| formula | space group | system | method | remark | result |
|---|---|---|---|---|---|
| amorphous In-Ga-Zn oxide (In:Ga:Zn = 1:4:1) | - | Ga atom (bonded to 5 O at 1.87 to 2.01 Å), defect-free, quenched sample 5 | HSE06 on r²SCAN geometries | such values missed their lab check; a learned potential made the glass | C_Q (e²qQ/h) of ⁷¹Ga -14.3 MHz |
| gas-phase oxidative addition Ru(cod)(CO)2 + SiH2Cl2 → Ru(SiH2Cl)(cod)Cl(CO)2 | - | cod: 1,5-cyclooctadiene | ωB97X-D3(BJ) | - | Si···Cl distance for the cleaved bond in the product 2.84 Å; MBO(Si···Cl) for the cleaved bond in the product 0.11; r_Ru–Si (new bond, product geometry) 2.35 Å; Mayer's bond order for the new ruthenium-silicon bond in the reaction product 0.84; r_Ru–Cl (new bond, product geometry) 2.44 Å; Mayer's bond order for the new ruthenium-chlorine bond in the reaction product 0.83 |
| non-crystalline Ga-Zn oxide of metal composition Ga:Zn = 2:1 | - | Ga atom (with a share of the trapped electrons; neighbours O at 1.89, 1.91 and 1.95 Å; nearest metal Ga at 2.47 Å; 4.14 Å from the defect) at interstitial H (charge -1; as a hydroxyl; nearest metals Ga at 2.5 Å, Ga at 2.7 Å, Ga at 3.1 Å, Ga at 3.3 Å and Ga at 3.3 Å) | HSE06 on r²SCAN geometries | such values missed their lab check; a learned potential made the glass; metals trap two of the electrons; includes a lasting rearrangement of the glass | C_Q (e²qQ/h) of ⁷¹Ga -27.9 MHz; quadrupolar asymmetry 0.20 |
| outward diffusion of H at the Ru(10-11) surface | - | the most weakly bound atom of an adsorbed layer of 10.6 H atoms/nm² (7 per cell), with the others left on the surface, from its most stable site 2.15 to 4.3 Å deep to that up to 2.15 Å deep, no tunneling | RPBE + harmonic transition-state theory on rescaled rev-vdW-DF2 geometries and vibrations | not checked against measurements | log₁₀ k (T = 200 °C, k in s⁻¹) 4.0; log₁₀ k (T = 300 °C, k in s⁻¹) 5.6; log₁₀ k (T = 400 °C, k in s⁻¹) 6.7 |
| magnesium zinc selenide MgZn7Se8 | F-43m | interstitial N atom, atomically ordered alloy, each species in equilibrium with its pure elemental phase | DFT-HSE06 | a lower state may be missing; not checked against measurements | midgap formation energy 3.68 eV; most stable charge state with the Fermi level at midgap 0.00 e; energy of formation for net charge +1 with the electron chemical potential at the VBM 3.06 eV; energy of formation for net charge 0 with the electron chemical potential at the VBM 3.68 eV; energy of formation for net charge -1 with the electron chemical potential at the VBM 5.37 eV |
| VN | P-6m2 | Ag migration by the vacancy mechanism, on N's site, paired with a vacancy of N | DFT-r2SCAN | this method missed its lab check; an upper bound | extrinsic diffusion activation energy (fixed vacancy concentration) 2.43 eV |
| adsorbate-free TiN(100) | - | etch step *NH2 + *NH → *N + NH3(g) (NH3 forming from NH2 and a neighbouring NH; once the site has reacted with 3 HF), 1.16 nm² supercell | rev-vdW-DF2//r²SCAN+rVV10 | not checked against measurements; the initial surface may have a lower form; the reference surface relaxed to a lower form | ΔE to the separated products 0.84 eV; energy of reaction to the adsorbed products, desorption energy not included -0.65 eV |
| OH-terminated α-cristobalite SiO2(101) with 4.9 single Si-OH groups per nm² | - | band of the O-H stretch of weakly hydrogen-bonded OH bonded to Si (the higher in wavenumber of 2 such; 2 modes per cell) at the reacting site before the step O-SiMe3* + AlCl3 → O-AlCl2* + SiMe3Cl (earlier: SiMe3(NMe2) binds at O-H and loses NMe2 as HNMe2), 1.6 nm² surface cell | r²SCAN+rVV10 | such values missed their lab check in r2SCAN+rVV10; rough for a hydrogen-bonded group | anharmonicity-corrected wavenumber (Morse model) 3557 1/cm |
| TiO2:In,H (rutile, 2 In_Ti + 2 H_i in 8 f.u.) | - | zero-stress geometry in Pm, lowest-energy atomic arrangement found, directions of the perfect rutile cell, taking a ≤ b | DFT-PBEsol | the same calculation in r2SCAN+rVV10 missed its lab check; the cell is polar, so this may be a frozen ferroelectric's response; undoped rutile TiO2 comes out much too soft | frequency of the a-polarised soft phonon 108 1/cm; soft phonon frequency for polarization along b 108 1/cm; soft-mode wavenumber along c 105 1/cm; soft-mode fraction of the ionic dielectric constant along a 0.25; relative contribution of the soft mode to the lattice dielectric constant along b 0.32; relative weight of the soft mode in the phonon part of the permittivity (E ∥ c) 0.23 |
| transition state of the gas-phase silylation Ir(hfac)(CO)2 + SiH4 → Ir(SiH3)(CO)2 + Hhfac | - | singlet path, step 1 of 2; Hhfac: hexafluoroacetylacetone (enol), hfac: hexafluoroacetylacetonate | ωB97X-D3(BJ) | - | distance between the Ir and O atoms whose bond is broken in the reaction 2.07 Å; Ir–O Mayer BO (bond cleaved in the reaction) 0.68; distance between the H and Si atoms whose bond is broken in the reaction 1.58 Å; H–Si Mayer BO (bond cleaved in the reaction) 0.72; Ir-Si internuclear distance for the bond formed in going from reactants to products 2.64 Å; Mayer bond order (MBO) of the Ir–Si bond created during the reaction 0.40 |
| polar orthorhombic (Pca21) ZrO2 with Ge on 6.25% of the cation sites and Ti on 6.25% of the cation sites | - | stress-free, one quasi-random Zr28Ge2Ti2O64 cell, single domain, axis 1 the long one and 3 along the polarization as counted from fluorite | r²SCAN+rVV10 | not checked against measurements; the polar phase is strongly distorted | stiffness matrix element C44 68 GPa; stiffness matrix element C55 33 GPa; stiffness matrix element C66 79 GPa |
| bare MgO (100) substrate | - | Si atom (bonded to 2 H and 2 I, and to O of the surface) of intact adsorbed SiH2I2, θ = 0.71 nm⁻² | HSE06 ΔSCF on r²SCAN+rVV10 geometries | not checked against measurements | chemical shift of the silicon 2p3/2 binding energy relative to Si with 2 H and 2 I neighbours in SiH2I2 vapour -1.95 eV |
| the second transition state in the aqueous cleavage of the W-N bond of WO2(OH)-NHWO2OH (a cluster model of the oxidised surface of a nitride of W) by HF with H3O⁺ | - | 3 further explicit waters, etchant at 1 mol/L, its parts already together, a path on which the metal first binds the new group; at this point: W-N breaks | B3LYP-D4/C-PCM | - | W–N_LG distance (LG: leaving group) 2.940 Å; imaginary frequency (absolute value) 44 1/cm |
| β-Si3N4 | P63/m | complex formed by a N vacancy and an O substitutional on N, at N sites with 3 Si neighbors (average 1.73 Å) and 3 Si neighbors (average 1.74 Å), spin moment 0 μB in the -2 charge state and 1 μB in the -3 charge state | DFT-HSE06 | such values missed their lab check | structural relaxation energy of the q = -2 state from the atomic positions of the q = -3 state 1.02 eV; Huang–Rhys factor on the q = -2 potential energy surface, starting from the q = -3 structure 26; effective mode energy in charge state -2, one-dimensional -2/-3 configuration coordinate 33 meV; structural relaxation energy of the q = -3 state from the atomic positions of the q = -2 state 1.00 eV; Huang–Rhys factor on the q = -3 potential energy surface, starting from the q = -2 structure 24; effective mode energy in charge state -3, one-dimensional -2/-3 configuration coordinate 36 meV |
| protonolysis channel of the gas-phase RhF6 + CH3CH(CH3)OH reaction leading to Rh(CH3CH(CH3)O)F5 + HF | - | - | r²SCAN-D4//ωB97X-D3(BJ) | the same calculation in ωB97M-V missed its lab check on activation energies | enthalpy of activation at 298 K relative to the separated reactants on the quartet path 15.7 kJ mol⁻¹ |
| cubic Y2O3 | Ia-3 | Zr on Y's site, charge -1, on the Y site with 6 O at 2.25 to 2.33 Å, atom: Zr with 6 O at 2.11 to 2.74 Å, part of the defect | r²SCAN ΔSCF | such values missed their lab check, which had only other elements | Zr 3d XPS chemical shift vs. Zr on the Y site (q = +1) -2.07 eV; initial-state component of the Zr 3d XPS chemical shift, referenced to zirconium substituting for yttrium in the +1 charge state -1.32 eV; final-state screening term in ΔE_B(Zr 3d) relative to Zr_Y(q = +1) -0.75 eV |
| h-BN | - | complex formed by a Be substitutional on B and a B-on-N antisite defect, at the measured lattice, charge 0, spin 1/2, about Cs symmetry, nucleus: Be with 3 N at 1.59 to 1.92 Å, part of the defect, 2.15 Å from the atom with the most spin | PBEsol on HSE06 geometries | the sign means little, as η is near 1 | C_Q(⁹Be) -1.82 MHz |
| amorphous In2O3 | - | In atom (neighbours O at 2.05, 2.06, 2.07 and 2.11 Å; nearest metal In at 3.32 Å; 2.23 Å from the defect) at an O vacancy (charge +2; the missing O was bonded to 3 In; nearest metals In at 2.1 Å, In at 2.2 Å, In at 2.5 Å, In at 3.4 Å and In at 3.8 Å) | LAK on r²SCAN geometries | such values missed their lab check, which had only other elements; a learned potential made the glass | ¹¹⁵In NQCC (C_Q) 315 MHz; quadrupolar asymmetry 0.37 |
| adsorbate-free (111) surface of CoSi2 with Si/Co/Si as its top three atomic layers | - | C atom (in CH3; bonded to 3 H, and to Si and Co of the surface) of reacted InMe3 (split into CH3In (on Co and Si), CH3 (on Co and Si) and CH3 (on Si)), θ = 0.91 nm⁻² | PBEsol ΔSCF on r²SCAN+rVV10 geometries | its lab check passed, but had no case like this; other products may be lower | BE(C 1s) relative to the Fermi edge with single-line experimental calibration 283.98 eV |
| non-crystalline In-Ga oxide of metal composition In:Ga = 1:1 | - | O atom (bonded to 3 In and 1 Ga; to 2 In and 1 Ga without the defect; 2.74 Å from the defect) at interstitial H (charge -1; as H on metal; nearest metals Ga at 1.5 Å, Ga at 1.7 Å, Ga at 2.9 Å, In at 3.0 Å and In at 3.3 Å) | DFT-r2SCAN | such values missed their lab check; a learned potential made the glass; usually not the lowest form at this charge | ¹⁷O QCC (C_Q) 2.15 MHz; quadrupolar asymmetry 0.67 |
| amorphous In-Ga-Zn-O (In:Ga:Zn = 2:1:2) | - | In atom (neighbours O at 2.09, 2.18, 2.20, 2.22 and 2.33 Å; H at 1.81 Å; nearest metal Zn at 2.89 Å; 1.81 Å from the defect) at an O vacancy holding one H (charge +1; as H on metal; the missing O was bonded to 2 In and 1 Ga; nearest metals In at 2.0 Å, Ga at 2.0 Å, In at 2.1 Å, Ga at 3.2 Å and Zn at 3.6 Å) | LAK on r²SCAN geometries | such values missed their lab check, which had only other elements; a learned potential made the glass; includes a lasting rearrangement of the glass | ¹¹⁵In NQCC (C_Q) 241 MHz; quadrupolar asymmetry 0.35 |
| polar o-ZrO2 with 12.5% of the cations replaced by Sc and 3.12% of the O sites left vacant as compensation | - | uniform switching through the tetragonal structure, (001) film, ε_biax = 0%, one quasirandom Zr28Sc4O62 cell | r²SCAN+rVV10 | not checked against measurements | ferroelectric switching barrier 12.0 meV per formula unit; energy of the switched state relative to the initial state, with the dopant sites unchanged 6.2 meV per formula unit; spontaneous polarization P_s (half the switched charge along c) 40.1 μC/cm² |
| reaction Cu(acac)2(g) + 3/2 [AlI3]2(g) + 5/2 H2(g) → CuAl(s) + 2 Al(acac)I2(g) + 5 HI(g) | - | acac: acetylacetonate | r²SCAN+rVV10//rev-vdW-DF2 | this method missed its lab check, putting depositions too far uphill | ZPE-uncorrected reaction energy (electronic energies only) 0.40 eV; reaction Gibbs energy at 200 °C with all gaseous species at partial pressures of 1 bar -1.14 eV; reaction Gibbs energy at 300 °C with all gaseous species at partial pressures of 1 bar -1.42 eV; reaction Gibbs energy at 400 °C with all gaseous species at partial pressures of 1 bar -1.69 eV |
| t-phase HfO2 (space group P42/nmc) with 6.25 cation% Y and 3.12 cation% W | - | unstressed, disorder represented by a single Hf29Y2WO64 quasirandom cell | r²SCAN+rVV10 | not checked against measurements; the tetragonal cell is distorted, and is tetragonal only on average | ⟨ε_∞⟩ 4.75 |